First-principles data

We ran SG4 on AgInSeTe in R3m and found that its calculated band gap is 0.00 eV.
When Au4Si in I-42m (-3% [110] uniaxial strain) is calculated with r²SCAN+D3(BJ), the calculated band gap is 0.00 eV.